Simulation summary

Formula, System, Functional, Remark, "ΔΔE_TS (covered − clean, each vs. gas phase) [eV]"
"dissociation of adsorbed N2H4 into NH2NH* and H* on Ru(10-15) bearing 1.2 2,4-dimethylpentadienyl per nm²", "1.69 nm² cell, dmpd: 2,4-dimethylpentadienyl", rev-vdW-DF2, this method missed its lab check on clean surfaces' barriers; the clean surface's cell may differ in width, 0.28
dissociation of adsorbed Al(CH3)F into Al(CH3)* and F* on the Al/Rh-terminated (110) surface of RhAl at an Al(CH3) precoverage of 6.9 nm⁻², 1.01 nm² surface supercell, rev-vdW-DF2, "this method missed its lab check on clean surfaces' barriers; the saddle has no imaginary mode on a rigid slab; the surface itself rearranges; the layer rearranges into a higher form than its reference, and a lower one may exist", 2.24
CO2* dissociation to CO* + O* on O/Ir(211) with an initial coverage of 5.5 O atoms/nm², 1.09 nm² surface supercell, rev-vdW-DF2, this method missed its lab check on clean surfaces' barriers; it binds differently on the clean surface, 0.80
reaction Pt(CH3)3(Cp)* → Pt(CH2)(CH3)2(Cp)* + H* on Si-terminated PtSi(011) (axes b < a < c) precovered with 5.7 I per nm², 1.58 nm² surface supercell, RPBE//rev-vdW-DF2, it binds differently on the clean surface, 1.96
reaction Co(iPr-dad)2* → Co(CH3CH(CH3)NCHCNCH(CH3)CH3)(iPr-dad)* + H* on Co/Si-terminated CoSi(100) precovered with 10.2 H per nm², "1.56 nm² cell, iPr-dad: 1,4-diisopropyl-1,4-diazabutadiene", rev-vdW-DF2, this method missed its lab check on clean surfaces' barriers; it binds differently on the clean surface, 1.59
the reaction HCOOH* → HCO* + OH* on Rh(211) precovered with 2.8 CH2CHCH2 per nm², 1.07 nm² cell, RPBE//rev-vdW-DF2, "the layer rearranges into a higher form than its reference, and a lower one may exist", 0.65
the reaction H2* + Cl* → HCl* + H* on Si-terminated tetragonal MoSi2(112) precovered with 8.1 Cl per nm², 1.24 nm² cell, r2SCAN+rVV10//rev-vdW-DF2, the same calculation in rev-vdW-DF2 missed its lab check on clean surfaces' barriers; the layer has a lower arrangement that the search missed; the surface itself rearranges; the layer rearranges into a lower form than its reference; may include a further rebuilding of the surface, 1.33
the reaction Co(acac)3* → Co(acac)2* + acac* on Si-terminated CoSi2(111) precovered with 4.0 Si per nm², "1.49 nm² cell, acac: acetylacetonate", r2SCAN+rVV10//rev-vdW-DF2, the same calculation in rev-vdW-DF2 missed its lab check on clean surfaces' barriers; DFT didn't follow the whole path; it binds differently on the clean surface; the clean surface's cell may differ in width; the clean surface's value is doubtful, -0.93
the reaction Cu(dmap)2* → Cu(CH3N(CH3)CH2CH(CH2)O)(dmap)* + H* on Al-terminated θ-CuAl2(001) precovered with 2.7 CH3CH(CH2)CH3 per nm², "1.83 nm² cell, dmap: 1-dimethylamino-2-propoxide", r2SCAN+rVV10//rev-vdW-DF2, "the same calculation in rev-vdW-DF2 missed its lab check on clean surfaces' barriers; the surface itself rearranges; the layer rearranges into a higher form than its reference, and a lower one may exist; the search may have missed a lower arrangement of the layer; it binds differently on the clean surface", 0.44
reaction Ru(C6H6)(chd)* → Ru(cyclo[CH2CHCHCHCHCH])(C6H6)* + H* on Al-terminated RuAl(100) precovered with 22.3 Ru per nm², "1.61 nm² cell, chd: 1,3-cyclohexadiene", RPBE//rev-vdW-DF2, "the barrier may be far too high, as the path may not begin at the reactant's lowest pose; the saddle has no imaginary mode on a rigid slab; the program warned about an electronic state; the search may have missed a lower arrangement of the layer; DFT didn't follow the whole path; it binds differently on the clean surface", -3.82
CH3OH* → CH3* + OH* on N(CH3)2-precovered Mo(110) (4.5 N(CH3)2/nm²), 1.12 nm² surface supercell, optB88-vdW//rev-vdW-DF2, "the same calculation in rev-vdW-DF2 missed its lab check on clean surfaces' barriers; the layer rearranges into a higher form than its reference, and a lower one may exist; only an estimate, as no saddle converged; it binds differently on the clean surface", 0.28
the reaction SiH3Cl* → SiH2Cl* + H* on Ni/Si-terminated NiSi(111) precovered with 8.6 CO per nm², 1.16 nm² cell, rev-vdW-DF2, this method missed its lab check on clean surfaces' barriers; the surface itself rearranges; the clean surface's value is doubtful; it binds differently on the clean surface, 0.79
the reaction Ni(CO)4* → Ni(CO)3* + CO* on Si-terminated NiSi2(111) precovered with 15.6 Si per nm², 1.15 nm² cell, rev-vdW-DF2, this method missed its lab check on clean surfaces' barriers; it binds differently on the clean surface, 0.26
the reaction Ti(CH3)Cl3* → Ti(CH2)Cl3* + H* on Al-terminated γ-TiAl(110) precovered with 3.7 CH3CH(CH2)CH3 per nm², 1.37 nm² cell, optB88-vdW//rev-vdW-DF2, "the same calculation in rev-vdW-DF2 missed its lab check on clean surfaces' barriers; the barrier may be too high, as the path starts above the reactants' lowest state; the surface itself rearranges; the layer rearranges into a higher form than its reference, and a lower one may exist; may include a further rebuilding of the surface", 0.93
reaction Sc(acac)3* → Sc(CH3C(O)CHC(CH2)O)(acac)2* + H* on Al/Sc-terminated Al3Sc(111) precovered with 2.5 CH3CH(CH2)CH3 per nm², "2.03 nm² cell, acac: acetylacetonate", optB88-vdW//rev-vdW-DF2, the same calculation in rev-vdW-DF2 missed its lab check on clean surfaces' barriers; it binds differently on the clean surface, 0.69
reaction TiBr4* → TiBr3* + Br* on Al-terminated Al3Ti(110) precovered with 7.1 CH3 per nm², 1.4 nm² surface supercell, rev-vdW-DF2, this method missed its lab check on clean surfaces' barriers; the layer has a lower arrangement that the search missed; the search may have missed a lower arrangement of the layer; the layer is metastable; getting through the layer probably has a higher barrier; it binds differently on the clean surface; the clean surface's value is doubtful, 2.75